DFT results

1. gaseous MnI(CO)3⁻, doublet, anion of: tricarbonyliodomanganese: r²SCAN-D4//ωB97X-D3(BJ) change in electronic energy from doublet to quartet 0.54 eV
2. V_O defect in the interface region of a-HfO2 on a-In2O3, 0.6 Å into the amorphous In2O3 from interface 1, total charge 0, reaction: the O vacancy + H2 → 2 H on its cations: HSE06 + transition-state theory with a kT/h prefactor (remark: one path at one site in one model; not checked against measurements) order of magnitude, log10(k/s⁻¹), of the forward rate with zero-point vibrational energy correction at 125 °C -0.1, order of magnitude, log10(k/s⁻¹), of the forward rate with zero-point vibrational energy correction at 400 °C 5.4, log10 of the ZPE-corrected reverse rate constant in s⁻¹ at 125 °C -0.2, log10 of the ZPE-corrected reverse rate constant in s⁻¹ at 400 °C 5.4
3. PH3 on the Ge(100)-(2×1):Cl surface, one Cl on every dimer atom, associative (non-dissociative) adsorption at 0.78 nm⁻²: ωB97M-V//r²SCAN+rVV10 (remark: not checked against measurements) E_slab+ads − E_slab − E_ads,free -0.16 eV
4. diamond cubic Si, complex formed by C at a substitutional site and Zn at a substitutional site, trigonal C_3v center, charge q = -2: RPBE at r²SCAN's lattice mean bond length d_C–Si from the defect C to its 3 nearest Si atoms (64-atom host supercell, 1×1×1 k-mesh) 1.948 Å